Simulation summary

r²SCAN predicts that an O vacancy with added H near the interface of amorphous Al2O3 on amorphous InGaZnO4 (6.4 Å into the amorphous InGaZnO4 from interface 1) (remark: one site in one model; the defect moves or rebonds away from this site; a lower structure may be missing; the passivant doesn't stay bonded at the defect; includes a wider rearrangement of the stack; not checked against measurements) has an E_bind (> 0 if bound) relative to interstitial H 4.7 Å into amorphous InGaZnO4, EF at VBM (a-InGaZnO4) of -0.46 eV, an Eb(H) referenced to H interstitial 4.7 Å inside a-InGaZnO4, bound > 0, EF = midgap of a-InGaZnO4 of -0.46 eV and a H dissociation energy to interstitial H 4.7 Å into a-InGaZnO4, EF at the CBM of a-InGaZnO4 of -0.46 eV.